First-principles data

Mg6Bi2N (space group Fm-3m)
functional: PET-OMAD-S (machine-learned potential)
Voigt–Reuss–Hill shear modulus: 14.89 GPa
polycrystalline Young's modulus (Hill): 40.66 GPa
second-order elastic constant C11: 64.81 GPa
second-order elastic constant C12: 43.39 GPa
second-order elastic constant C44: 18.56 GPa
Poisson's ratio ν_H in the Hill approximation: 0.366

NaLi2As (space group Fm-3m)
functional: DFT-PBEsol
ΔE_f: -0.60 eV per atom

HfTaV2Ge2 (space group P4mm)
functional: DFT-PBEsol
calculated energy band gap: 0.00 eV

In5As2Sb3 (space group R3m), +1.5% equibiaxial strain in (11-20)
functional: DFT-r2SCAN
lowest optical-branch frequency at the BZ center (negative for an imaginary mode): 27.20 1/cm

Pt2AuAl (space group P4/mmm), on the lattice of Pt2CuAl
functional: r2SCAN+rVV10
remark: doubtful
⟨v_F⟩: 3.940 10⁵ m/s

CrB-type SrSi (space group Cmcm)
functional: MS-B86bl
near-Fermi-level density of states (DOS, window half-width ≈ 0.2 eV): 0.321 states/eV per atom

Ba3Lu2O7 (space group I4/mmm), pressurized to 3 GPa
functional: DFT-PBEsol
near-Fermi-level density of states (DOS, window half-width ≈ 0.4 eV): 0.787 states/eV per atom

La3BiSe3 (space group C2/m)
functional: DFT-PBEsol
reciprocal of the direction-averaged inverse hole effective mass: 0.369 mₑ

MgZn4Se5 (space group I-4m2), -3% equibiaxial strain in (001)
functional: vdW-DF2
strain energy per atom: 9.523 meV/atom
mean in-plane stress (negative in compression): -1.984 GPa

Zr4Zn3In (space group P4/mmm)
functional: DFT-r2SCAN
basal-plane ρ_e-ph at room temperature: 36.16 μΩ-cm
ρ_c (phonon-limited, 300 K): 43.28 μΩ-cm
electron-phonon mass enhancement parameter λ: 0.441
electron mean free path at room temperature: 4.741 nm

HfZrMn4 (space group F-43m), -1% uniaxial strain parallel to [110]
functional: TM
magnetic moment per atom: 0.50 μ_B/atom

BaGeTeO6 (space group P-6c2)
functional: DFT-PBEsol
remark: doubtful
reciprocal of the direction-averaged inverse hole effective mass: 1.693 mₑ